| Formula | Space group | Theory | Cohesive energy with spin-orbit coupling [eV/atom] |
|---|---|---|---|
| PtOCl3 | P2/c | r²SCAN+rVV10 | 2.93 |
| orthorhombic magnesium hafnium oxide MgHf₂O₅ | Cmcm | r2SCAN | 7.04 |